Simulation summary

compound; system; method; remark; result
N_O in low-density a-InGaZnO₄ (5.53 g/cm³); O site with bonds to Zn (1.84, 1.87 Å) and In (2.11 Å) before defect formation, ε_F at the CBM, μ = ½E(N₂) and ½E(O₂); HSE06 (relaxed in HSE06); "a learned potential made the glass; not checked against measurements, and a related check on crystals missed; one site in one model; may include the glass's own relaxation; the glass itself moved as HSE06 relaxed it"; "E_form, charge state +1 5.15 eV; E_form, charge state 0 4.43 eV; E_form, charge state -1 3.67 eV"
the reaction Mo(NH3)Cl3* → MoCl3* + NH3* on Mo/N-terminated β-Mo2N(001); -; harmonic transition-state theory on optB88-vdW//rev-vdW-DF2; "the same calculation in rev-vdW-DF2 missed its lab check on barriers; the program warned about an electronic state; the barrier may be far too high, as the path may not begin at the reactant's lowest pose"; lg(k_rev/s⁻¹) at 300 °C, site-normalised, unit coverages 6.0